DFT results

crystal & symmetry & theory & result \\
\hline
Co2MgNb & P4/mmm & AM05 & lowest zone-centre optic mode frequency (negative when imaginary) 161.2 cm^-1 \\
Ag2GeHgS4 & I-42m & PET-OMat-S (machine-learned potential) & formation energy -0.22 eV atom⁻¹ \\